DFT results

F (Fmmm), at 2 GPa
functional: r²SCAN+D3(BJ)
lowest zone-center optical phonon frequency (negative if imaginary): -80.76 cm-1

LaGe5 (Immm), +0.75% biaxial strain in the (100) plane
functional: PBEsol
lowest zone-center optical phonon frequency (negative if imaginary): 79.30 cm-1

Ti2PdAg (Fm-3m)
functional: MACE-MPA-0 (machine-learned potential)
lowest zone-center optical phonon frequency (negative if imaginary): 44.52 cm-1

PS (C2/c), at 2 GPa
functional: HSE06+D3
lowest zone-center optical phonon frequency (negative if imaginary): 12.18 cm-1